DFT results

Formula, Space group, Case, Theory, Remark, Result, lab value
indium gallium arsenide In2Ga3As5, No. 160, "(11-20) face, 6.2 Å film", GGA-PBEsol, -, computed E_g 0.27 eV, "Ga0.6In0.4As (alloy, F-43m): band gap = 0.9 eV (polycrystal, direct, n-type, extrapolated to 0 K, optical absorption)"
Ge3Si5, No. 8, -, GGA-PBE, doubtful, effective mass of electrons 0.27 mₑ, -
NbWS3Se, No. 156, "neutral Se-on-S antisite (site 1 of 3), 24-atom cell", PBE+D3(BJ), doubtful, N(E) within ~0.4 eV of E_F 0.393 states/eV per atom, -
LaRu2P2, I4/mmm, -, LAK, -, N(E) within ~0.4 eV of E_F 0.457 states/eV per atom, -